Computed values

Al4Ca3SrLi4N8 (P1) was studied in DFT-r2SCAN, where its formation energy equals -1.2 eV per atom.
Within DFT-r2SCAN, kukharenkoite-(La) (Ba2LaC3O9F) is found to have a density of 4.66 g/cm³, an energy above competing phases of -3 meV/atom and a cohesive energy of 6.22 eV/atom.
Li3Zn2Be2Al3S10 (P1) was studied in DD-r2SCANH with spin-orbit coupling, where its excess of the least direct gap over the band gap by DD-r2SCANH equals 0.00 eV.
Within DFT-r2SCAN, Al7ZnRu5 (P4/nmm) is found to have a net magnetic moment of 0.0 μB per atom.
Within DFT-r2SCAN, NbRuSi2 (Pnma) is found to have a density of 7.27 g/cm³, an energy above competing phases of 17 meV/atom, a cohesive energy of 6.17 eV/atom and a states at Fermi level of 0.30 per eV per atom.
Zr2VCo2IrGeBi2 (Imm2) was studied in DFT-r2SCAN, where its bulk modulus equals 142 GPa.
Within HSEsol, Bi12CuIn19O48 (P-1) is found to have a calculated band gap of 2.0 eV.
Within a learned potential, in random cells that it relaxed and DFT didn't, Sc7Pd39BeAlSn8 (Imm2) (pair: Be Pd) is found to have an ordering energy by a learned potential, in cells that it relaxed and DFT didn't of 6 meV per atom.
Within DFT-r2SCAN, the (112) surface of ZnSiAs2 (P-4m2) is found to have an ionization potential of 5.2 eV.
Within DFT-r2SCAN, Pt4Cu5 (I4/mmm) is found to have a shear modulus of 55 GPa and a Young's modulus of 151 GPa.
Within DFT-r2SCAN, WMn3O6 (R-3) is found to have a density of 6.31 g/cm³, an energy above competing phases of 29 meV/atom and a cohesive energy of 5.59 eV/atom.
The (111) surface of In2Zr6N (Fm-3m) was studied in DFT-r2SCAN, where its work function equals 4.0 eV.
ZnYAsS (P3m1) was studied in DFT-HSE06, where its formation energy equals -1.4 eV per atom.
Re6C3N (P-6m2) (no spin) was studied in DFT-r2SCAN, where its volume equals 11 Å³ per atom.
Within LDA against the same mixture relaxed again, CuAsTe (Pnma) (compare: mixture) is found to have an energy in LDA above the mixture of its competing phases of 12 meV per atom.
Within r2SCAN+rVV10, ReNbO6 (P2_1) is found to have a bulk modulus of 55 GPa.